formula  symmetry  case  method  remark  isotropic ¹¹⁵In hyperfine coupling a [MHz]  axial ¹¹⁵In hyperfine coupling b (A∥ = a + 2b) [MHz]
cubic indium(III) phosphide  F-43m, no. 216  complex formed by a phosphorus antisite on the indium site and a magnesium-for-indium substitution (P_In–Mg_In), charge 0, spin 1/2, about C1 symmetry, nucleus: In with 4 P at 2.55 to 2.60 Å, 6.38 Å from the atom with the most spin  r2SCAN on HSE06 geometries  rough, as it's sensitive to the k-mesh; the isotropic part lacks core polarization; in a test radical the isotropic part was over 25% off the all-electron value  78.6  3.92